formula  case  theory  remark  result
Ti + Ta system (two neutral atoms in free space)  lowest electronic state found  scalar-relativistic r2SCAN  -  E_HOMO at R = 0.7 Å -4.98 eV; E_HOMO at R = 0.8 Å -5.54 eV; E_HOMO at R = 0.9 Å -4.70 eV; E_HOMO at R = 1 Å -4.33 eV; E_HOMO at R = 1.1 Å -4.15 eV; E_HOMO at R = 1.2 Å -3.84 eV
bare Ru(0001)  tetrakis(dimethylamido)hafnium adsorbed on a full inhibitor layer of pyridine (bound by pyridine → pyridine*; 2.5 per nm²), 1.57 nm² cell, gas at 10 Pa  transition-state theory on optB88-vdW//r2SCAN+rVV10  not checked against measurements; with estimated vibrations  log10 of the equilibrium site occupancy (fraction of sites) by the intact molecule at 250 °C, neglecting reactions -5.9
diamond (carbon)  selenium at a substitutional site (Se_C), charge 0, atom: C with 4 C at 1.53 to 1.55 Å, 2.7 Å from the defect  PBEsol ΔSCF on r2SCAN geometries  such values missed their lab check  binding-energy shift of the C 1s photoemission peak from its position in the defect-free material 0.29 eV
amorphous Al2O3 with 7.2 OH per nm²  reaction O-[C2H6ClSi]* + MoCl5 → O-MoCl4* + [C2H6ClSi]Cl at a full inhibitor layer of dichlorodimethylsilane (bound by SiMe2Cl2 + H* → SiC2H6Cl* + HCl; 3.6 per nm²), less one molecule per cell,, 1.11 nm² cell  optB88-vdW//r2SCAN+rVV10  not checked against measurements; one patch of a glass that a learned potential made; the slab has a lower form  energy of the adsorbed products relative to the separated reactants -0.89 eV